r²SCAN predicts that ZrOsAs(112̄1) surface (space group P6̄2m) (terminated by OsAs over Zr and, on the other side, terminated by 2 As over 2 Zr) has a mean E_surf of 1.28 J/m² and a mean tensile surface stress τ (in-plane average) of 2.7 N/m. r²SCAN gives Ni₃Cu(101̄0) surface (space group P6̄m2) (terminated by Ni over 2 Ni and, on the other side, terminated by Cu over 2 Ni) a mean E_surf of 2.06 J/m² and a mean tensile surface stress τ (in-plane average) of 1.7 N/m. r²SCAN predicts that the (100) surface of SmCoGa5 (space group P4/mmm) (ending in SmCoGa2 over 3 Ga and, on the other side, ending in 3 Ga over SmCoGa2) has a mean E_surf of 1.28 J/m² and a mean tensile surface stress τ (in-plane average) of 1.5 N/m. r²SCAN+U gives HfVO₄(3 1 0) surface (space group I4₁md) (terminated by 2 O over O, O, HfV and 2 O and, on the other side, terminated by O over O and HfV) a mean E_surf of 0.83 J/m², a filled surface-state level above E_v of 0.46 eV and a mean tensile surface stress τ (in-plane average) of 0.6 N/m. r²SCAN gives C14 HfFe₂(0001) surface (terminated by half a layer of Hf over Fe and, on the other side, terminated by half a layer of Hf over 3 Fe) a mean E_surf of 2.75 J/m² and a mean tensile surface stress τ (in-plane average) of 2.1 N/m. r²SCAN predicts that the (10-11) surface of Au2NbVS4 (space group P-6m2) (ending in S over Au, S and S and, on the other side, ending in S over Nb) has a mean E_surf of 1.01 J/m² and a mean tensile surface stress τ (in-plane average) of 0.7 N/m. r²SCAN+U gives Sr₃ZnCoO₆(1 0 0) surface (space group C2/c) (terminated by O over Sr and, on the other side, terminated by O over SrZn) a mean E_surf of 1.01 J/m², a filled surface-state level above E_v of 0.17 eV, a surface LUMO depth below the bulk conduction band minimum of 0.40 eV and a mean tensile surface stress τ (in-plane average) of 0.7 N/m. r²SCAN gives ErCu₄Al₈(1 0 0) surface (space group I4/mmm) (terminated by ErAl₄ over Al and, on the other side, terminated by Al over Al and 4 Cu) a mean E_surf of 1.10 J/m² and a mean tensile surface stress τ (in-plane average) of 2.4 N/m.